Ag₂Hg₂NiF₁₈ in P3̄
functional: DFT-HSE06
theoretical band gap: 3.12 eV

Mg15BeSnSi15As24P8 in P1
functional: r2SCANh
theoretical band gap: 1.76 eV

Lu₂SnO in Cmcm
functional: HSEsol
theoretical band gap: 0.00 eV

Li₁₂WMo₅O₂₄ in P1
functional: DFT-HSE06
theoretical band gap: 6.16 eV